Simulation summary

At the r2SCAN+rVV10 level, RbCl3 (Pa-3) shows a net spin moment of 0.00 μB/atom. According to r2SCAN+rVV10, Li3BiS3 (P21/m) has a net spin moment of 0.00 μB/atom.